First-principles data

B on W's site in amorphous W2C, mean over sites by PBEsol on r2SCAN geometries (remark: not checked against measurements; a learned potential made the glass; some hops differ from the host atom's; only 1 site gave a value; sites were chosen for an easy hop of the host's atom) → binding energy to a neighboring W vacancy (positive = attractive) -1.29 eV, activation energy offset from tungsten self-diffusion by vacancy hopping (migration energy difference minus vacancy binding energy) 1.70 eV
amorphous WSi2 with one W atom replaced by Si, mean across local environments, one per site by PBEsol on r2SCAN geometries (remark: not checked against measurements; a learned potential made the glass; some hops differ from the host atom's; only 2 sites gave a value; sites were chosen for an easy hop of the host's atom) → binding energy to a neighboring W vacancy (positive = attractive) 0.16 eV, activation energy offset from tungsten self-diffusion by vacancy hopping (migration energy difference minus vacancy binding energy) -1.09 eV
amorphous W2C with one W atom replaced by Y, mean across local environments, one per site by RPBE on r2SCAN geometries (remark: not checked against measurements; a learned potential made the glass; sites were chosen for an easy hop of the host's atom) → binding energy to a neighboring W vacancy (positive = attractive) 0.69 eV
amorphous W39Si23N38 with one W atom replaced by Nb, mean across local environments, one per site by r2SCAN (remark: not checked against measurements; a learned potential made the glass; sites were chosen for an easy hop of the host's atom) → binding energy to a neighboring W vacancy (positive = attractive) -0.15 eV, E_m (hop into adjacent W vacancy) 1.33 eV, activation energy offset from tungsten self-diffusion by vacancy hopping (migration energy difference minus vacancy binding energy) -0.02 eV
Zn on W's site in amorphous W50Si20N30, mean over sites by PBEsol on r2SCAN geometries (remark: not checked against measurements; a learned potential made the glass; some hops differ from the host atom's; only 2 sites gave a value; sites were chosen for an easy hop of the host's atom) → binding energy to a neighboring W vacancy (positive = attractive) 0.21 eV, activation energy offset from tungsten self-diffusion by vacancy hopping (migration energy difference minus vacancy binding energy) -1.86 eV
Hf on W's site in amorphous Ni55W45, mean over sites by RPBE on r2SCAN geometries (remark: not checked against measurements; a learned potential made the glass; only 1 site gave a value; sites were chosen for an easy hop of the host's atom) → binding energy to a neighboring W vacancy (positive = attractive) 0.34 eV, E_m (hop into adjacent W vacancy) 0.39 eV
amorphous Ta40W35Si25 with one W atom replaced by Pd, mean across local environments, one per site by PBEsol on r2SCAN geometries (remark: not checked against measurements; a learned potential made the glass; only 1 site gave a value; sites were chosen for an easy hop of the host's atom) → binding energy to a neighboring W vacancy (positive = attractive) 0.27 eV, E_m (hop into adjacent W vacancy) 2.23 eV, activation energy offset from tungsten self-diffusion by vacancy hopping (migration energy difference minus vacancy binding energy) -0.78 eV
amorphous WSi2 with one W atom replaced by Ge, mean across local environments, one per site by PBEsol on r2SCAN geometries (remark: not checked against measurements; a learned potential made the glass; some hops differ from the host atom's; only 2 sites gave a value; sites were chosen for an easy hop of the host's atom) → binding energy to a neighboring W vacancy (positive = attractive) 0.28 eV